Within r²SCAN, the (100) surface plane of tetragonal MnFe8 intermetallic (I4/mmm) (8.4 Å thick film) is found to have a density of states within about 0.2 eV of the Fermi level of 0.709 states/eV per atom, a spin polarisation near the Fermi level of -22.80 % and a largest spin moment on one atom of 3.132 μB.
tetragonal Nb4VMn5 intermetallic (P4/mmm) was studied in HISS, where its density of states within about 0.2 eV of the Fermi level equals 0.211 states/eV per atom.
Within SOGGA, rhombohedral Sn2Si7C(11-20) surface (R3m) (5.8 Å thick film) is found to have a density of states within about 0.2 eV of the Fermi level of 0.345 states/eV per atom.
Within HSE, the (101) surface of BaIr2B2 (I4/mmm) (3.7 Å film) is found to have a density of states within about 0.2 eV of the Fermi level of 0.274 states/eV per atom.